[r2SCAN meta-GGA] ordered LaNiSb₀.₅P₀.₅ (space group P6̄m2, No. 187): real part of the dielectric function at 633 nm = 5.3, absorptive part ε_2 of the complex permittivity for 633 nm light = 18
[r2SCAN meta-GGA] TaZrCeN₃ (space group P2₁/m, No. 11): Ta 5d orbital occupancy per atom = 3.3, barycentre of the filled part of the Ta 5d band referenced to the Fermi energy = -3.58 eV, N 2p orbital occupancy per atom = 4.0, barycentre of the filled part of the N 2p band referenced to the Fermi energy = -4.65 eV
[r2SCAN meta-GGA] Zn₇Ag₅Y (space group Imm2, No. 44): interband ε_2 at 3 eV = 8.8, interband ε_2 at 5 eV = 4.8
[r2SCAN meta-GGA] Th2Zn17-type Fe₁₇Sm₂N₃: Fermi-level density of states = 0.39 per eV per atom
[r2SCAN + SOC] AgCa₅O₆ (space group C2/m, No. 12): Ag orbital moment for magnetization along the b axis = 0.030 μB, Ag orbital moment for magnetization along [101] = 0.030 μB
[r2SCAN meta-GGA] RhCuSr₂O₆ (space group I4/m, No. 87): electric field gradient V_zz at Sr = -5.12 ×10²¹ V/m², EFG asymmetry (Sr) = 0.00, absolute value of eQV_zz/h at the strontium nucleus = 37.8 MHz, Sr NQR frequency ν_NQR (highest line) = 6.30 MHz, electric field gradient V_zz at Cu = -4.64 ×10²¹ V/m², EFG asymmetry (Cu) = 0.00
[r2SCAN+U] LiCdMnCl6 (space group P42nm): Cd 4d orbital occupancy per atom = 10, VBM-referenced center of mass of the occupied Cd 4d partial DOS = -6.85 eV, Mn 3d orbital occupancy per atom = 5.0, VBM-referenced center of mass of the occupied Mn 3d partial DOS = -3.63 eV, Cl 3p orbital occupancy per atom = 5.6, VBM-referenced center of mass of the occupied Cl 3p partial DOS = -1.78 eV
[HSE06 hybrid DFT] FeBeGe₂O₆ (space group C2/c, No. 15): calculated direct band gap = 2.95 eV
[r2SCAN meta-GGA] Cs₂NH₅ (space group Cm, No. 8): calculated energy gap = 3.29 eV
[r2SCAN meta-GGA] SnAg₄F₁₀ (space group I4/m, No. 87): Ag 4d orbital occupancy per atom = 9.6, barycentre of the filled part of the Ag 4d band referenced to the Fermi energy = -1.80 eV, Sn 5s orbital occupancy per atom = 0.6, barycentre of the filled part of the Sn 5s band referenced to the Fermi energy = -7.88 eV, Sn 5p orbital occupancy per atom = 0.7, barycentre of the filled part of the Sn 5p band referenced to the Fermi energy = -5.56 eV
[r2SCAN+rVV10] AgNH₃Br (space group P2₁/m, No. 11): m_e* = 0.40 mₑ
[r2SCAN meta-GGA] SnPt₅ (space group R32, No. 155): R at λ = 450 nm = 54 %, R at λ = 550 nm = 60 %, R at λ = 633 nm = 64 %, R at λ = 650 nm = 65 %